Simulation summary

| Formula | Symmetry | Case | Functional | Remark | Result |
|---|---|---|---|---|---|
| NaLi₂YP₂ | P3̄m1 | - | PET-OMat-S+D3(BJ) (machine-learned potential) | - | G_VRH 52.60 GPa; isotropic Young's modulus in the Voigt–Reuss–Hill (VRH) scheme 120.5 GPa; second-order elastic constant C11 145.0 GPa; second-order elastic constant C12 23.49 GPa; second-order elastic constant C13 27.51 GPa; second-order elastic constant C33 79.41 GPa |
| PtCu₂ | Fm3̄m | on the lattice of PtAl2 | r²SCAN | - | mean nearest-neighbour distance 2.557 angstrom; mean bond length between the Cu site and its 4 nearest neighbours 2.557 angstrom |
| NbMo₃S₄Se₂Te₂ | P3m1 | - | r2SCAN+D3(BJ) | without LO-TO splitting | ω_max(Γ) 443 cm^-1 |
| BaAu₃Si | R3m | - | r²SCAN | - | density 10.77 g/cm^3; mean nearest-neighbour distance 2.627 angstrom; a-axis lattice constant 6.802 angstrom; unit-cell parameter c 8.736 angstrom; minimum distance from Au to any other atom 2.429 angstrom |
| CsBaHgSb | F4̄3m | - | PET-MAD-S 1.6+D3(BJ) (machine-learned potential) | - | mean atomic volume 39.5 Å3/atom |
| ordered SnS₁.₅Se₀.₅ | P1̄ | +1.6% biaxial strain in the (100) plane, other dimensions held | rVV10 | - | energy relative to the unstrained structure 5.163 meV per atom; mean in-plane stress (negative in compression) 1.995 GPa |
| SrMgZnSi₂ | I4̄m2 | - | HSE06 | - | lowest zone-center optical phonon frequency (negative if imaginary) 88.42 cm^-1 |
| Rb2As2Cl3F5 | P1 | - | PBEsol | - | density 2.809 g/cm^3; mean nearest-neighbour distance 2.153 angstrom; a-axis lattice constant 5.115 angstrom; b-axis lattice constant 7.691 angstrom; average distance from Cl to the nearest atom 2.482 angstrom |